Task: estimate the DFT-PBEsol result for B2 RuSi (at a pressure of 6 GPa).
Answer: cell volume per atom 12.1 Å³/atom

Q: What does DFT-r2SCAN give for Hf2N2O (C2/c) (-3% biaxial strain in the (001) plane) (remark: doubtful)?
A: The hole eff. mass (directional harmonic avg.) is 0.730 mₑ and the energy difference ΔE with respect to the unstrained lattice is 37.53 meV atom⁻¹.

Q: What does DFT-r2SCAN give for stannite-type Cu₂FeSe₄Sn?
A: The DOS within ~0.4 eV of EF is 0.248 states/eV per atom and the maximum local spin moment is 3.177 μ_B.

Q: What does DFT-PBEsol give for CHf₄N₃ (#221) (at a pressure of 7.5 GPa) (remark: doubtful)?
A: The Voigt–Reuss–Hill shear modulus is 200.0 GPa, the Hill Young's modulus EH is 493.2 GPa, the elastic constant C11 is 690.4 GPa, the Poisson's ratio (Voigt–Reuss–Hill average) is 0.233, the longitudinal sound velocity vl (polycrystalline) is 6.385 km/s and the polycrystalline shear wave velocity is 3.767 km/s.